CCSD(T)//ωB97X-D3(BJ) predicts that the protolytic elimination of HF from Ti(CH3O)2F2 + CH3OH to form Ti(CH3O)3F in the gas phase (remark: the same calculation in ωB97M-V missed its lab check on transition metals' reaction enthalpies) has a reaction enthalpy at 298 K of 29.1 kJ/mol. PBE0-D3(BJ)//ωB97X-D3(BJ) gives the gas-phase ligand exchange InCl3 + BBr3 → InBrCl2 + BBr2Cl (remark: not checked against measurements) a reaction enthalpy at 298 K of -30.3 kJ/mol. CCSD(T)//ωB97X-D3(BJ) predicts that the protolytic elimination of HBr from BBr3 + CH3C(O)OH to form BBr2OC(CH3)(O) in the gas phase has a reaction enthalpy at 298 K of -28.5 kJ/mol. PBE0-D3(BJ)//ωB97X-D3(BJ) gives the gas-phase reaction Mo(CO)5 + SiH3NHSiH3 → MoH(N(SiH3)2)(CO)5 (second reactant: a molecular model of an imide bridge; surface modeled: silicon nitride) (remark: not checked against measurements; the path may end in a higher isomer of the product) a reaction enthalpy at 298 K of 30.0 kJ/mol. CCSD(T)//ωB97X-D3(BJ) predicts that the gas-phase protolysis W(OH)Br4 + H2O → W(OH)2Br3 + HBr (remark: the same calculation in ωB97M-V missed its lab check on transition metals' reaction enthalpies; strong spin-orbit coupling is left out) has a reaction enthalpy at 298 K of -5.8 kJ/mol. PW6B95-D3(BJ)//ωB97X-D3(BJ) predicts that the gas-phase reaction Cu[MeC(NMe)2] + CH3 → Cu(CH3NC(CH2)NCH3) + CH4 (Me-amd: N,N'-dimethylacetamidinate) (remark: the same calculation in ωB97M-V missed its lab check on transition metals' reaction enthalpies) has a reaction enthalpy at 298 K of -40.9 kJ/mol. CCSD(T)//ωB97X-D3(BJ) gives the gas-phase protolysis Ti(OH)2Cl2 + H2O → Ti(OH)3Cl + HCl (remark: the same calculation in ωB97M-V missed its lab check on transition metals' reaction enthalpies) a reaction enthalpy at 298 K of 20.1 kJ/mol. PBE0-D3(BJ)//ωB97X-D3(BJ) predicts that the gas-phase oxidative addition Pt(CH3)2(cod) + Cl2 → Pt(CH3)2(cod)Cl2 (cod: 1,5-cyclooctadiene) (remark: the same calculation in ωB97M-V missed its lab check on transition metals' reaction enthalpies; a species has a lower, rearranged form; a species has a lower isomer) has a reaction enthalpy at 298 K of -157.6 kJ/mol.